Calculations on the aqueous reaction SiHF3 + H2O → SiF3(OH) + H2 (undissociated molecules at 1 mol/L in pure water, no explicit solvent) with LC-ωPBE-D3(BJ)/SMD//B3LYP-D4 (remark: checked against only a few measurements) yield a reaction free energy at 25 °C of -80.9 kJ mol⁻¹.

Calculations on H₃PO₄(aq) + Ge(OH)₃(NHGeH₃)(aq) → P(O)(OH)₂(OGe(OH)₃)(aq) + GeH₃(NH₂)(aq) (in pure water, 1 M undissociated molecules, continuum solvation only) with DLPNO-CCSD(T)/CBS//B3LYP-D4 plus ωB97M-V/SMD solvation (remark: checked against only a few measurements) yield a reaction free energy at 25 °C of -6.6 kJ mol⁻¹.

Calculations on the conversion of Si(CH₃)₃(OSiH₃) and HCl to SiCl(CH₃)₃ and SiH₃(OH) in an aqueous medium (in pure water, 1 M undissociated molecules, continuum solvation only) with DLPNO-CCSD(T)/CBS//B3LYP-D4 plus ωB97M-V/SMD solvation (remark: checked against only a few measurements) yield a reaction free energy at 25 °C of -5.5 kJ mol⁻¹.

With PBE0-D3(BJ)/SMD//B3LYP-D4, we obtain for H₃PO₄(aq) + GaCl₂(AsH₂)(H₂O)(aq) → P(O)(OH)₂(OGaCl₂(H₂O))(aq) + AsH₃(aq) (in pure water, 1 M undissociated molecules, continuum solvation only) (remark: checked against only a few measurements) a reaction free energy at 25 °C of -19.3 kJ mol⁻¹.

With LC-ωPBE-D3(BJ)/SMD//B3LYP-D4, we obtain for the conversion of SiF₃(CH₃) and NH₂OH to CH₄ and SiF₃(ONH₂) in an aqueous medium (in pure water, 1 M undissociated molecules, continuum solvation only) (remark: checked against only a few measurements) a reaction free energy at 25 °C of -55.3 kJ mol⁻¹.

Calculations on the conversion of HF and SiH(GeH₃)(SiH₃)₂ to SiF(GeH₃)(SiH₃)₂ and H₂ in an aqueous medium (in pure water, 1 M undissociated molecules, continuum solvation only) with PBE0-D3(BJ)/SMD//B3LYP-D4 (remark: checked against only a few measurements; the continuum hydrates HF too weakly) yield a reaction free energy at 25 °C of -57.5 kJ mol⁻¹.

With PBE0-D3(BJ)/SMD//B3LYP-D4, we obtain for the reaction H₃PO₄ + Ti(OH)₃(OSi(OH)₃) → Ti(OH)₃(OP(O)(OH)₂) + Si(OH)₄ in aqueous solution (in pure water, 1 M undissociated molecules, continuum solvation only) (remark: checked against only a few measurements) a reaction free energy at 25 °C of -9.1 kJ mol⁻¹.

With DLPNO-CCSD(T)/CBS//B3LYP-D4 plus ωB97M-V/SMD solvation, we obtain for the conversion of H₂O₂ and GeH(GeH₃)₃ to H₂O and Ge(OH)(GeH₃)₃ in an aqueous medium (in pure water, 1 M undissociated molecules, continuum solvation only) (remark: checked against only a few measurements) a reaction free energy at 25 °C of -357.7 kJ mol⁻¹.